First-principles data

According to HSE06-D3(BJ) on r²SCAN+rVV10 geometries, a bilayer of WSSe (Se-W-S from the bottom) on WSSe (S-W-Se from the bottom) in AbA AbA stacking (under -4% biaxial strain, stacking listed bottom to top, anions in uppercase) (remark: not checked against measurements; sensitive to the layer spacing, which this method didn't relax) has a total energy relative to the AbA BcB configuration of 115.77 meV per unit cell.
At the LDA level, a bilayer of H-WSeTe (Se-W-Te from the bottom) on H-WSeTe (Te-W-Se from the bottom) in AbA AbA stacking (sites labeled bottom to top, uppercase for anions and lowercase for cations) (remark: not checked against measurements) shows a total energy relative to the AbA BcB configuration of 83.83 meV per unit cell and an interlayer spacing d (between the facing atomic planes) of 3.778 Å.